Calculated properties

Compound	Symmetry	Theory	Formation energy [eV/atom]
Fe2BeP	Fm-3m	DFT-r2SCAN	-0.20